compound	space group	theory	remark	E_f [eV per atom]
O4TaV	Pmn21, no. 31	r2SCAN meta-GGA	doubtful: it includes the strain energy of another functional's geometry	-2.9